{"compound": "anatase TiO2 with 2 Sc for Ti and 2 interstitial Li in 8 formula units", "system": "lowest arrangement found, stress-free, space group C2/m, the ideal anatase cell's axes a ≤ b, single domain at 0 K and fixed strain", "method": "DFT (LDA)", "remark": "the same calculation in r2SCAN+rVV10 missed its lab check; functionals give different space groups", "static relative permittivity εr (lowest principal value)": 20.7, "intermediate principal component of the diagonalized static dielectric tensor": 40.7, "largest principal static dielectric constant": 120}
{"compound": "InGaZnO4 (R3m) with Si on 25% of the Ga sites (3.1×10²¹ cm⁻³)", "system": "crystal with Ga and Zn in separate layers, periodic array of neutral dopants, at the undoped r2SCAN lattice, no spin-orbit coupling", "method": "HSE06 on r2SCAN geometries", "remark": "not checked against measurements", "n/ND": 1, "calculated undoped host band gap [eV]": 2.996}
{"compound": "Mg5Ga2", "space_group": "Ibam", "system": "r2SCAN structure, axes c < a < b", "method": "r2SCAN+SOC + Boltzmann transport with a constant mean free path", "remark": "not checked against measurements", "three-axis average of the transverse orbital MR at a field-mean free path product of 100 T nm [%]": 3.9, "three-axis average of the transverse orbital MR at a field-mean free path product of 1000 T nm [%]": 72, "orbital Δρ/ρ (B ∥ I, three-axis average, Bℓ = 100 T nm) [%]": 2.0, "orbital Δρ/ρ (B ∥ I, three-axis average, Bℓ = 1000 T nm) [%]": 26}
{"compound": "beta-Ga2O3", "system": "As_Ga defect, charge +2, on the Ga site with 4 O at 1.84 to 1.87 Å, atom: O with 1 As at 1.71 Å and 1 Ga at 2.12 Å, 1.7 Å from the defect", "method": "HSE06 ΔSCF on r2SCAN geometries", "remark": "such values missed their lab check", "O 1s core-level shift relative to the same site in the perfect crystal [eV]": 1.88, "O 1s core-level shift with respect to the site-averaged pristine bulk value [eV]": 1.98}
{"compound": "N DB with two Si back bonds and one Ga back bond near the Si3N4/Al0.25Ga0.75N interfaces on the polar faces", "system": "1.4 Å into the amorphous Si3N4 from interface 1, the metal face, (0001), of Al0.25Ga0.75N against Si3N4, total charge +1, reaction: N-H + H on an anion → bare N + H2", "method": "DFT (r2SCAN)", "remark": "one path at one site in one model; a lower spin state wasn't relaxed; not checked against measurements", "forward barrier height [eV]": 4.49}
{"compound": "amorphous In-Ga-O with In:Ga = 1:1", "system": "O atom (bonded to 1 In and 2 Ga; 3.75 Å from the defect) at interstitial H (charge -1; as a hydroxyl; nearest metals Ga at 2.3 Å, In at 2.5 Å, In at 2.8 Å, In at 3.1 Å and In at 3.4 Å)", "method": "LAK on r2SCAN geometries", "remark": "such values missed their lab check; a learned potential made the glass; metals trap two of the electrons, and in HSE06 such forms are almost never as stable as charge +1; includes a lasting rearrangement of the glass", "¹⁷O QCC (C_Q) [MHz]": 4.21}
{"compound": "(0001) face of bare ruthenium", "system": "ordered monolayer of the phosphonic acid C4H11O3P (R-PO(OH)2 → RPO3H* + ½ H2, R = butyl)", "method": "optB88-vdW on rev-vdW-DF2 geometries", "remark": "not checked against measurements; a small difference, which magnifies errors", "reaction energy per additional molecule as coverage goes from 3.17 to 3.97 nm⁻² (negative if favourable) [eV]": -2.5, "reaction energy per additional molecule as coverage goes from 3.97 to 4.54 nm⁻² (negative if favourable) [eV]": -2.9}
{"compound": "amorphous Si2N2O slab bearing NH2 (1.7 nm⁻²), OH (3.4 nm⁻²) and NH (3.4 nm⁻²)", "system": "tricarbonyl(trimethylenemethane)ruthenium adsorbed on a full inhibitor layer of (dimethylamino)trimethylsilane (bound by SiMe3(NMe2) + H* → SiC3H9* + C2H7N; 2.5 per nm²), less one molecule per cell,, surface cell area 1.18 nm²", "method": "transition-state theory on ωB97M-V//r2SCAN+rVV10", "remark": "not checked against measurements; one patch of a glass that a learned potential made; the slab has a lower form; with estimated vibrations", "Arrhenius activation energy Ea,des for desorption of the intact molecule, T = 250 °C [eV]": 0.58, "log10 of the molecular desorption rate constant in s⁻¹ at 150 °C": 10.6, "log10 of the molecular desorption rate constant in s⁻¹ at 250 °C": 12.0, "log10 of the molecular desorption rate constant in s⁻¹ at 350 °C": 12.9}
{"compound": "gas-phase electron-impact dissociative ionization AlH(SiH3) + e⁻ → SiH3⁺ + AlH + 2e⁻", "method": "PBE0-D3(BJ)//ωB97X-D3(BJ)", "remark": "not checked against measurements", "Eth (thermochemical, 0 K) [eV]": 9.90}
{"compound": "0.781 at.% B-substituted Ge (Fd-3m, impurity density 3.4×10²⁰ cm⁻³)", "system": "periodically doped with neutral impurities, r2SCAN cell parameters from before doping, excluding SOC, CB edge read at the L point", "method": "TASK on r2SCAN geometries", "remark": "the same calculation in HSE06 missed its lab check", "optical band gap widening of the undoped host with the same number of holes in the rigid-band model [eV]": 0.450, "conductivity effective mass of the undoped host with the same number of holes in the rigid-band model [m_0]": 0.249, "bare plasma frequency ωp of the pristine host under rigid-band p-type doping to the same carrier density [eV]": 1.38}
{"compound": "gaseous SnH(NH2)3⁻", "system": "doublet, anion of: triamidohydridotin", "method": "ωB97X-D3(BJ)", "remark": "the ion is at best metastable", "Hirshfeld charge on Sn [e]": 0.17, "Hirshfeld charge of the lone H atom attached to the central Sn atom [e]": -0.19, "stockholder (Hirshfeld) charge on each amido group [e]": -0.33, "Hirshfeld ρs(Sn)": 0.54, "Hirshfeld ρs of the terminal H at the central Sn": 0.19, "minimum Hirshfeld-partitioned net spin population of an NH₂ ligand": 0.02}
{"compound": "β-SiC", "system": "Mo_C defect, defect charge +2, Mo in a relaxed off-site position, scattering by free carriers excluded, 1e20 defects per cm³", "method": "PBEsol (partly with r2SCAN force constants) + T-matrix and Boltzmann transport", "remark": "the same calculation in r2SCAN missed its lab check on dopants that give free carriers; the defect's scattering is probably a little low; may not be converged in the phonon mesh; from a small supercell, whose images affect the defect strongly", "κ_lat at 300 K with the defect modeled as a pure force-constant perturbation [W/(m K)]": 192}
{"compound": "Si(001)-(2×1) with SB steps having rebonded edges and H passivation away from the reaction site", "system": "reaction GeH2(g) → GeH2* (addition to dangling bonds; the Ge atom bridges the two sites) at two neighbouring rebonded atoms at a step's foot (bare Si and bare Si), 4.73 nm² supercell", "method": "RPBE//r2SCAN+rVV10", "remark": "not checked against measurements; its electronic state is in doubt; one of the step's bonds has already formed", "reactant adsorption energy (negative if bound) [eV]": -1.63}
{"compound": "bare molybdenum(110)", "system": "MoCl5 adsorbed on a full inhibitor layer of butanethiol (bound by BuSH → C4H9S* + ½ H2; 5.9 per nm²), surface cell area 1.54 nm²", "method": "transition-state theory on rev-vdW-DF2//r2SCAN+rVV10", "remark": "not checked against measurements; each molecule is taken to wait as the bound ion; it binds more strongly between the inhibitors; the adsorbed precursor is ionized, so this holds only at about one per cell; with estimated vibrations", "Arrhenius activation energy Ea,des for desorption of the intact molecule, T = 400 °C [eV]": 1.18, "log10 of the molecular desorption rate constant in s⁻¹ at 250 °C": 5.4, "log10 of the molecular desorption rate constant in s⁻¹ at 400 °C": 8.0, "log10 of the molecular desorption rate constant in s⁻¹ at 550 °C": 9.6}
{"compound": "zinc-blende SiGe", "space_group": "F-43m", "system": "interstitial Cu, an ordered alloy, charge 0, spin 1/2, about Td symmetry, nucleus: Cu with 4 Si at 2.45 Å and 6 Ge at 2.80 to 2.81 Å, part of the defect and with the most spin", "method": "r2SCAN on HSE06 geometries", "remark": "probably depends on the cell's size", "spin-up minus spin-down electron count in the atom's Voronoi cell [electrons]": 0.131}
{"compound": "amorphous SiO2 surface bearing 4.1 Si-CH3 groups per square nanometer", "system": "etch step (*O)2Si(CH3)2 + HF(g) + NH3(g) → (*O)2SiF(CH3) + CH4(g) + NH3(g) (HF replacing CH3, with NH3 as the proton's relay), Si center, neighbors before reaction O (1.64 Å), O (1.65 Å), C (1.84 Å) and C (1.85 Å), scission of the 1.84 Å bond, 1.45 nm² cell", "method": "rev-vdW-DF2//r2SCAN+rVV10", "remark": "r2SCAN+rVV10 missed its lab check on barriers; a higher saddle may lie on the way; may include the release of crowding strain; one patch of a glass that a learned potential made; one site of one small amorphous model", "energy barrier from the adsorbed reactants to the transition state [eV]": 1.38, "ΔE‡ measured from the separated reactants [eV]": 0.30, "reverse barrier height measured from the adsorbed product state [eV]": 2.60}
{"compound": "tetragonal (P42/nmc) HfO2 with In on 6.25% of the cation sites and Nb on 6.25% of the cation sites", "system": "stress-free, one quasi-random Hf28In2Nb2O64 cell", "method": "r2SCAN+rVV10", "remark": "the tetragonal cell is distorted, and is tetragonal only on average", "In effective coordination number": 5.8, "average first-shell bond length of In [Å]": 2.160, "Hf effective coordination number": 6.6, "average first-shell bond length of Hf [Å]": 2.133, "Nb effective coordination number": 4.8, "average first-shell bond length of Nb [Å]": 1.949}
{"compound": "the gas-phase dissociative electron attachment e⁻ + CF3OCHF2 → CF3O⁻ + CHF2", "system": "parent molecule: difluoromethyl trifluoromethyl ether", "method": "CCSD(T)//ωB97X-D3(BJ)", "remark": "not checked against measurements", "Eth (thermochemical, 0 K) [eV]": 0.06}
{"compound": "Cu2O(100) with 5.6 bridging OH per nm² (a model of copper's native oxide)", "system": "reaction SiMe3(NMe2) → SiMe3* + NMe2* (with further changes of bonds; SiMe3(NMe2) = (dimethylamino)trimethylsilane), 1.43 nm² cell, gas at 10 Pa", "method": "transition-state theory on rev-vdW-DF2//r2SCAN+rVV10", "remark": "this method missed its lab check on sticking probabilities; other bonds change too; with estimated vibrations", "log10 of the net turnover frequency in s⁻¹ at 150 °C, neglecting competing reactions": -11.7, "log10 of the net turnover frequency in s⁻¹ at 250 °C, neglecting competing reactions": -9.8, "log10 of the net turnover frequency in s⁻¹ at 350 °C, neglecting competing reactions": -8.5, "log10 of the net turnover frequency in s⁻¹ at 450 °C, neglecting competing reactions": -7.7}
{"compound": "gas-phase ion-pair formation e⁻ + SbMe2(NCO) → SbMe2⁺ + NCO⁻ + e⁻", "method": "B2GP-PLYP-D3(BJ)//ωB97X-D3(BJ)", "remark": "not checked against measurements", "Eth (thermochemical, 0 K) [eV]": 7.52}
{"compound": "B-Ta2O5", "space_group": "C2/c", "system": "B_Ta defect", "method": "DD-RSH-CAM", "remark": "this charge state isn't settled", "distance between B and its nearest neighbor O in the +4 charge state [Å]": 1.46, "boron displacement from the lattice site in the +4 charge state [Å]": 1.66, "distance between B and its nearest neighbor O in the +3 charge state [Å]": 1.35, "boron displacement from the lattice site in the +3 charge state [Å]": 1.46, "distance between B and its nearest neighbor O in the +1 charge state [Å]": 1.42, "boron displacement from the lattice site in the +1 charge state [Å]": 1.03}
{"compound": "amorphous In-Zn-O with In:Zn = 1:3", "system": "Zn atom (bonded to 4 O; 3.09 Å from the defect) at interstitial H (charge +1; as a hydroxyl; nearest metals Zn at 2.3 Å, In at 2.7 Å, Zn at 2.7 Å, Zn at 2.8 Å and In at 2.8 Å)", "method": "DFT (r2SCAN)", "remark": "such values missed their lab check; a learned potential made the glass", "⁶⁷Zn C_Q [MHz]": 26.2, "asymmetry parameter η of the electric field gradient tensor": 0.45}
{"compound": "monoclinic ZrO2(010) between TiN(001) electrodes with 5.5 more O per nm²", "system": "O atom (bonded to 1 H at 0.97 Å, 1 Ti at 2.06 Å and 1 Zr at 2.12 Å; bonded to the added H; 1.9 Å into the monoclinic ZrO2(010) from the electrode's outer plane) at interstitial H (2.0 Å into the monoclinic ZrO2(010) from the electrode's outer plane) in a stack", "method": "r2SCAN ΔSCF", "remark": "atoms' shifts narrowly missed their lab check; one small model of the interface; the shift's zero is unsure by a few tenths of an eV", "ΔEB(O 1s) with respect to the mean EB 3 to 5.5 Å from the metal in monoclinic ZrO2(010) without the defect [eV]": 1.21}
{"compound": "dissociative ionization of gas-phase WO2I2 by electron impact to give WOI2⁺ + O + 2e⁻", "method": "ωB97M-V//ωB97X-D3(BJ)", "remark": "not checked against measurements", "Eth (thermochemical, 0 K) [eV]": 15.15}
{"compound": "B19 IrMo", "space_group": "Pmma", "system": "monocrystalline with (101) top facet, current flow in the plane of that facet and normal to [010], zero surface specularity", "method": "r2SCAN + a Boltzmann size-effect model", "remark": "not checked against measurements; its bulk resistivity comes from a calculation that missed its lab check; the phonons aren't converged", "electrical resistivity as a 5 nm thin film at 295 K [μΩ·cm]": 19.6, "electrical resistivity as a 10 nm thin film at 295 K [μΩ·cm]": 15.4, "electrical resistivity as a 20 nm thin film at 295 K [μΩ·cm]": 13.2}
{"compound": "GaN(0001) with H2O adsorbed on a quarter of the first-layer Ga atoms and OH on all the others", "system": "C atom (in C3H9Si; bonded to 3 H and Si; one of 3 alike) of the adsorbed product of the step O-H* + SiMe3(NMe2) → O-SiMe3* + HNMe2, adsorbed at an areal density of 0.95/nm²", "method": "PBEsol ΔSCF on r2SCAN+rVV10 geometries", "remark": "its lab check passed, but had no case like this; the slab has an unscreened polarization field; the surface is metastable, as it has a lower form; the slab's own field lowers the top's lines by roughly 0.2 eV against the substrate's; the product may have lower forms", "C 1s core-level binding energy (CLBE, from the surface's pre-adsorption vacuum level, aligned to one measured peak) [eV]": 288.80}
{"compound": "amorphous W36Si14N50", "system": "without spin, neighbours within 0.45 Å of the summed covalent radii", "method": "DFT (r2SCAN)", "remark": "a learned potential made the glass", "N_N-Si (mean number of Si around N)": 0.92, "N_N-W (mean number of W around N)": 2.96, "N_Si-N (mean number of N around Si)": 3.21, "mean number of Si neighbours of Si": 0.17, "N_Si-W (mean number of W around Si)": 2.75, "N_W-N (mean number of N around W)": 4.15}
{"compound": "β-Si3N4(0001) with 6.0 Si-H and 6.0 NH per nm²", "system": "reaction N-H* + HfCl4 → N-HfCl3* + HCl, 1.50 nm² cell", "method": "optB88-vdW//r2SCAN+rVV10", "remark": "not checked against measurements; the gaseous product is hardly bound there", "energy change of reaction from isolated reactants to adsorbed products [eV]": 0.71}
{"compound": "NiSi2", "space_group": "Fm-3m", "system": "W_i defect", "method": "LAK + defect scattering theory", "remark": "not checked against measurements; the real crystal may never be dilute in its defects", "specific residual resistivity (dilute limit) [μΩ cm per at.%]": 22.1}
{"compound": "gas-phase reaction SeMe(NH2) → SeMe + NH2", "method": "PBE0-D3(BJ)", "length of the Se-N bond to the dissociating ligand before dissociation [Å]": 1.855, "total Wiberg-Mayer bond order to the dissociating ligand": 0.98, "inverse compliance constant of the breaking bond [N/m]": 278, "net Bader charge on the leaving group in the reactant [e]": -0.34, "electronic dissociation energy to unrelaxed fragments [kJ/mol]": 268}
{"compound": "Ir", "space_group": "Fm-3m", "system": "interstitial H paired with Al substituting for Ir, 108-site supercell, pair separation 4.30 Å, 1 common host neighbor, H coordinated by 6 Ir", "method": "DFT (r2SCAN)", "relaxation volume difference ΔΩ_rel (pair minus sum of isolated defects) [Å^3]": 0.0, "maximum host-atom displacement [Å]": 0.06, "QTAIM atomic charge q(Al) [e]": 2.24, "shortest aluminum-iridium distance [Å]": 2.68, "displacement of Al from the ideal lattice site [Å]": 0.01, "QTAIM atomic charge q(H) [e]": 0.00}
{"compound": "yttrium-doped R3m InGaZnO4 with a dopant concentration of 3.1×10²¹ cm⁻³ (25% of the zinc sites)", "system": "Ga and Zn on separate crystal planes, periodically arranged neutral dopants, cell fixed to the undoped r2SCAN one, spin-orbit interaction omitted", "method": "LAK on r2SCAN geometries", "remark": "the same calculation in HSE06 missed its lab check", "electron optical mass parallel to c for the rigid-band host at equal carrier concentration [m_0]": 0.960, "optical mass tensor component normal to c for undoped host bands rigidly filled to the same electron density [m_0]": 0.555}